the reaction Al(CH3)3F* → Al(CH3)3* + F* on Mo(111); harmonic transition-state theory on r2SCAN+rVV10//rev-vdW-DF2 (remark: the same calculation in rev-vdW-DF2 missed its lab check on barriers; the saddle is mainly another motion than the bond's breaking); log10 of the rate constant of the forward reaction in s⁻¹ at 200 °C: 10.6; log10 of the rate constant of the forward reaction in s⁻¹ at 300 °C: 10.9; log10 of the rate constant of the forward reaction in s⁻¹ at 400 °C: 11.1; log10 of the backward rate constant in site⁻¹ s⁻¹ at 300 °C and unit coverages: 0.2
Si-O bond-breaking step in the wet etch of Si(CH$_{3}$)(OH)$_{2}$-OSiH$_{3}$ (low-k organosilicate glass cluster model) by aqueous HF with HCl, with 3 extra water molecules treated explicitly, 1 mol L⁻¹ preassembled etchant, via an associative pathway; LC-ωPBE-D3(BJ)/SMD//B3LYP-D4 (remark: this method missed its lab check); Gibbs free energy of activation ΔG‡ at 25 °C for the greatest climb from the reactants or any previously reached minimum: 63.7 kJ/mol; per-bond log10 TST rate (rate in s⁻¹) for 1 M preassociated etchant at T = 25 °C: 1.6
free pair of neutral potassium and niobium atoms, positive sign corresponds to δ+ on Nb, lowest electronic state obtained; scalar-relativistic r2SCAN; μ(R = 2 Å): -5.92 D; μ(R = 2.2 Å): -5.75 D; μ(R = 2.4 Å): -5.70 D; μ(R = 2.6 Å): -5.77 D
homogeneous gas-phase silylation step Ti(CH$_{3}$)Cl$_{3}$ + SiH$_{4}$ → Ti(SiH$_{3}$)(CH$_{3}$)Cl$_{2}$ + HCl; ωB97X-D3(BJ); molar activation entropy from infinitely separated reactants along the singlet reaction path at 1 bar and 298 K: -137.0 J/(mol K); zero-point energy correction to the activation enthalpy from separated reactants (singlet pathway): 0.5 kJ/mol
gas-phase reaction ReO3Et → ReO3H + C2H4; r2SCAN-D4//PBE0-D3(BJ) (remark: not checked against measurements); reaction enthalpy ΔH$_{r}$ at T = 298 K: 152.1 kJ/mol
amorphous-phase Ga$_{2}$O$_{3}$, O vacancy (charge +1; the missing O was bonded to 3 Ga; nearest metals Ga at 1.9 Å, Ga at 2.3 Å, Ga at 2.5 Å, Ga at 2.7 Å and Ga at 2.9 Å); HSE06 on r2SCAN geometries (remark: not checked against measurements; a learned potential made the glass; the structure isn't a minimum in HSE06; this form is never the stable one in HSE06); RMS field spread σ$_{B}$ of the whole In, Ga and H EPR hyperfine pattern about its center of gravity: 116.6 mT; rms EPR linewidth ΔB$_{rms}$ (whole pattern, In, Ga and H hyperfine structure, top-contributing nucleus left out): 5.8 mT; normalized participation ratio of the spin density (~180-atom cell): 0.023
Ru(CO)(PH$_{3}$)⁻ + CO channel of dissociative attachment to Ru(CO)$_{2}$(PH$_{3}$) in the gas phase; B2GP-PLYP-D3(BJ)//ωB97X-D3(BJ) (remark: not checked against measurements); reaction threshold energy from thermochemistry at 0 K: 0.99 eV
shandite-type Rh$_{3}$In$_{2}$S$_{2}$; r²SCAN; a (hexagonal axes): 5.635 angstrom; c$_{hex}$: 13.611 angstrom
N dangling bond (backed by three Ga) with S in place of the N near the interface of SiO2 on the polar faces of GaN, at a depth of 1.0 Å in GaN, measured from interface 2 between its N face (000$\bar{1}$) and SiO$_{2}$; HISS (remark: one site in one model; the defect moves or rebonds away from this site; not checked against measurements); passivation reaction energy (negative if exothermic) exchanging atoms with orthorhombic S8 and N2 molecules (Fermi level at mid-gap of GaN): -1.68 eV
Ge–H bond rupture by F⁻(aq) in the Ge model cluster Ge(GeH$_{3}$)$_{2}$(OH)–H, extra explicit H2O: 3, etchant: 1 mol/L, pathway: direct, no adduct; r2SCAN-D4/SMD//B3LYP-D4 (remark: this method missed its lab check; the change with temperature is unreliable; rough, as its top isn't a saddle; ωB97M-V's barriers for Ge and SiGe are far above those from measured etch rates); log10 of the per-bond transition state theory rate in s⁻¹ at 80 °C in 1 M etchant: -8.9
amorphous indium gallium zinc oxide with an atomic ratio of In:Ga:Zn = 4:2:3, nearest metal to an H on metal at interstitial H (charge -1); HSE06 ΔSCF on r2SCAN geometries (remark: not checked against measurements; a learned potential made the glass; some sites include a lasting rearrangement of the glass; most sites probably have a lower form); In 3d binding energy shift scatter (1σ, 14 sites where the selected atom is In): 0.21 eV; Zn 2p binding energy shift scatter (1σ, 7 sites where the selected atom is Zn): 0.20 eV
V$_{8}$N (P4$_{2}$/mnm, tetragonal), geometry optimized at the r²SCAN level; GGA-PBEsol; product of bulk resistivity and electron mean free path for current along a, with constant mean free path: 13.6 ×10⁻¹⁶ Ω m²; ρλ along the c axis at constant λ: 5.95 ×10⁻¹⁶ Ω m²; product of bulk resistivity and electron mean free path ρ$_{0λ}$ (constant λ, conductivity averaged over directions): 9.52 ×10⁻¹⁶ Ω m²
Rh, substitutional Si dopant; r²SCAN (remark: the same calculation in PBEsol missed its lab check); relaxation volume: -1.7 Å^3; dE_f/dε for biaxial strain in the (111) plane, tension positive: 44 meV/%; slope of defect formation energy vs. axial tensile strain, uniaxial stress in the [100] direction: 12 meV/%
a free-standing (110) film of 8 cation layers cut from polar orthorhombic (Pmn21) HfO2, indexed on a 3.4 × 5.1 × 3.8 Å cell, bare; one-shot HSE06 on r2SCAN+rVV10 orbitals and geometries (remark: not checked against measurements; the k-mesh can miss a band edge); average bulk-based EA of the two surfaces: 2.42 eV
α-quartz GeO$_{2}$, Al replacing Ge, lowest-energy configuration for each charge state; HSEsol (remark: not checked against measurements); (1+/0) thermodynamic transition level above the valence band edge: 0.47 eV; pressure coefficient of the (+1/0) transition level relative to the valence band maximum: -2 meV/GPa; pressure coefficient of E$_{C}$ − ε(+1/0): 46 meV/GPa
the gas-phase dissociation GaCl2(dmae) → GaCl(dmae) + Cl, dmae: 2-dimethylaminoethoxo; B2GP-PLYP-D3(BJ)//ωB97X-D3(BJ) (remark: not checked against measurements); BDE at 0 K: 4.57 eV
4H-SiC, Y replacing C, 4H phase, Y displaced from the quasi-cubic C site on relaxation, +2 charge state with 1 unpaired spin, 1×10²⁰ defects per cm³, without phonon-electron scattering; HSE06 (partly with r2SCAN force constants) + T-matrix and Boltzmann transport (remark: the same calculation in r2SCAN missed its lab check on dopants that give free carriers; the defect's scattering is probably a little low; leaves out scattering by the defect's spin or reorientation; from a small supercell, whose images affect the defect strongly); average phonon-defect relaxation rate 1/τ at 2 THz, force-constant change only: 0.58 ns⁻¹; average phonon-defect relaxation rate 1/τ at 3 THz, force-constant change only: 3.6 ns⁻¹; average phonon-defect relaxation rate 1/τ at 4 THz, force-constant change only: 20 ns⁻¹; average phonon-defect relaxation rate 1/τ at 6 THz, force-constant change only: 200 ns⁻¹; average phonon-defect relaxation rate 1/τ at 8 THz, force-constant change only: 220 ns⁻¹; average phonon-defect relaxation rate 1/τ at 12 THz, force-constant change only: 240 ns⁻¹
gaseous (tert-butylimido)tris(diethylamido)niobium (Nb(NtBu)(NEt2)3), C atom (bonded to 3 H and C; the lower in binding energy of 2 such; one of 3 alike), isolated molecule; r2SCAN ΔSCF on r2SCAN+rVV10 geometries (remark: its lab check passed, but lacked some of these elements); E$_{B}$(C 1s) (E$_{vac}$ = 0, calibrated to one experimental line): 289.74 eV; shift in C 1s core ionisation energy relative to carbon attached to 4 H in CH$_{4}$ gas: -1.10 eV; C 1s BE shift, initial-state part (reference: C bonded to 4 H in gas-phase CH$_{4}$): 0.02 eV; core-hole screening part of the C 1s CLS relative to C coordinated to 4 H in an isolated CH$_{4}$ molecule: -1.12 eV
the reaction AlClI* → AlI* + Cl* on Al/Ni-terminated NiAl(110); rev-vdW-DF2 (remark: this method puts whole depositions too far uphill); surface reaction energy ΔE, each adsorbate in its own cell: 0.44 eV
gas-phase dissociation GaCl3(py)⁺ → GaCl2(py)⁺ + Cl, py: pyridine; ωB97M-V//ωB97X-D3(BJ) (remark: not checked against measurements); fragmentation energy at 0 K: 0.79 eV
zinc blende BN, Ta replacing B, charge q = 0, 2S = 2; GGA-PBEsol (remark: rough, as a distortion around the defect is nearly unstable; the force constants are rough); isotropic on-site force constant of Ta: 29.6 eV/Å²
Co⁻ + NH$_{2}$ channel in DEA to Co(NH$_{2}$) in the gas phase; B2GP-PLYP-D3(BJ)//ωB97X-D3(BJ) (remark: not checked against measurements); reaction threshold energy from thermochemistry at 0 K: 1.44 eV
the reaction CH4* → CH3* + H* on Si-terminated hexagonal MoSi2(10-11); r2SCAN+rVV10//rev-vdW-DF2 (remark: the same calculation in rev-vdW-DF2 missed its lab check); activation energy from the adsorbed reactant: 1.47 eV; apparent activation energy relative to the gas-phase reactant: 1.31 eV
O vacancy in amorphous In–Ga–Zn–O with a cation ratio In:Ga:Zn of 1:1:2, structure 4, 162 atoms per cell, E$_{F}$ = E$_{C}$, μ = ½E(O$_{2}$); r²SCAN (remark: a learned potential made the glass; not checked against measurements; corrected for the glass's own relaxation); sum of the lowest formation energy and the long-range migration barrier, charge +2: 3.40 eV